DFT-r2SCAN predicts that ZnMnSe2 [R3m] has an energy of formation of -0.88 eV/atom.
r²SCAN+rVV10 gives Rb2HgTe2 [Ibam] an energy of formation of -0.90 eV/atom.
DFT-r2SCAN predicts that LaPtGa [P-6m2] has an energy of formation of -1.10 eV/atom.
r²SCAN+rVV10 gives Rb2LiUTe4 [P2/m] an energy of formation of -1.07 eV/atom.
DFT-r2SCAN predicts that AcZn2AlSi [Imm2] has an energy of formation of -0.44 eV/atom.
r²SCAN+rVV10 gives C8H6O4 [P2_1/c] an energy of formation of -0.30 eV/atom.
r²SCAN+rVV10 predicts that Sn3Br5F [C2/m] has an energy of formation of -0.98 eV/atom.
DFT-r2SCAN gives CaNiIn4 [Pmma] an energy of formation of -0.34 eV/atom.
r²SCAN+U predicts that Li5Ni3Co2O10 [P-1] has an energy of formation of -1.54 eV/atom.
r²SCAN+rVV10 gives Ga3I2Br [Cmcm] an energy of formation of -0.42 eV/atom.
r²SCAN+U gives FeNbO4 [C2/m] an energy of formation of -2.47 eV/atom.
r²SCAN+rVV10 gives C8H20Cl5Hg2N [P-1] an energy of formation of -0.34 eV/atom.
DFT-r2SCAN gives SrPtIn [Pnma] an energy of formation of -0.88 eV/atom.
r²SCAN+rVV10 gives Ra3Zr2S7 [I4/mmm] an energy of formation of -2.18 eV/atom.
DFT-r2SCAN predicts that Mg8RhBi2 [C2/m] has an energy of formation of -0.20 eV/atom.
DFT-r2SCAN predicts that IrPdPt2 [P4/mmm] has an energy of formation of 0.03 eV/atom.
r²SCAN+rVV10 gives Ba2CuAuN [P2_1/m] an energy of formation of -0.54 eV/atom.
DFT-r2SCAN predicts that Li6NI2F [Pmmn] has an energy of formation of -1.31 eV/atom.
r²SCAN+rVV10 predicts that Sr6Si2NF [Fm-3m] has an energy of formation of -1.14 eV/atom.
r²SCAN+rVV10 gives BaLaAgS3 [Pnma] an energy of formation of -1.95 eV/atom.
DFT-r2SCAN predicts that KAlGe2O6 [C2/c] has an energy of formation of -2.20 eV/atom.
DFT-r2SCAN gives Sr2ZrF8 [C2/m] an energy of formation of -4.13 eV/atom.
r²SCAN+rVV10 predicts that RbKFe2Se4 [C2] has an energy of formation of -0.92 eV/atom.
r²SCAN+rVV10 predicts that Tl2OsCl4F2 [C2/m] has an energy of formation of -1.34 eV/atom.